formula	symmetry	case	functional	remark	result
monoclinic HfO2	P21/c	Sn on Hf's site next to interstitial H, net spin 1 μB at charge -2 and 0 μB at charge -3	HISS	one charge is never the lowest (negative U); the pair isn't bound at some charges; such values missed their lab check	relaxation energy (charge -2, from the geometry of charge -3) 1.34 eV; Huang Rhys factor (charge -2, from the geometry of charge -3) 35; effective phonon energy (charge -2, along the -2/-3 configuration coordinate) 33 meV; relaxation energy (charge -3, from the geometry of charge -2) 1.33 eV; Huang Rhys factor (charge -3, from the geometry of charge -2) 37; effective phonon energy (charge -3, along the -2/-3 configuration coordinate) 32 meV
aluminum nitride AlN	-	Sb substituting for N, overall spin moment 1 μB when the defect charge is +5, 0 μB when it is +4, metastable arrangement when it is +4	DD-r2SCAN	one charge is never the lowest (negative U); the spin is unsure; an unsure charge correction; such values missed their lab check	relaxation energy (charge +5, from the geometry of charge +4) 1.29 eV; relaxation energy (charge +4, from the geometry of charge +5) 1.27 eV
4H-SiC	P63mc	vacant C site next to N substituting for C, C(h) and C(k) sites, total magnetization 1 μ_B (q = +2) and 0 μ_B (q = +1)	DD-r2SCAN	a lower electronic state was found; the pair isn't bound at some charges; such values missed their lab check	relaxation energy (charge +2, from the geometry of charge +1) 0.77 eV; Huang Rhys factor (charge +2, from the geometry of charge +1) 23; effective phonon energy (charge +2, along the +2/+1 configuration coordinate) 30 meV; relaxation energy (charge +1, from the geometry of charge +2) 0.79 eV; Huang Rhys factor (charge +1, from the geometry of charge +2) 19; effective phonon energy (charge +1, along the +2/+1 configuration coordinate) 38 meV
Si	-	substitutional C atom next to a substitutional C atom, spin magnetic moments of 1 and 0 μB in charge states -1 and -2, respectively	DD-r2SCAN	the pair isn't bound at some charges; such values missed their lab check	relaxation energy (charge -1, from the geometry of charge -2) 0.11 eV; Huang Rhys factor (charge -1, from the geometry of charge -2) 3.2; effective phonon energy (charge -1, along the -1/-2 configuration coordinate) 34 meV; relaxation energy (charge -2, from the geometry of charge -1) 0.12 eV; Huang Rhys factor (charge -2, from the geometry of charge -1) 3.3; effective phonon energy (charge -2, along the -1/-2 configuration coordinate) 37 meV
anatase (TiO2)	-	Al substituting for Ti, spin magnetic moments of 1 and 0 μB in charge states 0 and -1, respectively	DD-r2SCAN	the same atoms are lower as another defect; from an extrapolated curve; such values missed their lab check	relaxation energy (charge 0, from the geometry of charge -1) 1.20 eV; Huang Rhys factor (charge 0, from the geometry of charge -1) 25
α-Al2O3	-	As substituting for Al, overall spin moment 1 μB when the defect charge is -3, 0 μB when it is -4, metastable arrangement when it is -4	r2SCAN	one charge is never the lowest (negative U); an unsure charge correction; such values missed their lab check	relaxation energy (charge -3, from the geometry of charge -4) 1.74 eV; Huang Rhys factor (charge -3, from the geometry of charge -4) 42; effective phonon energy (charge -3, along the -3/-4 configuration coordinate) 35 meV; relaxation energy (charge -4, from the geometry of charge -3) 1.76 eV; Huang Rhys factor (charge -4, from the geometry of charge -3) 39; effective phonon energy (charge -4, along the -3/-4 configuration coordinate) 39 meV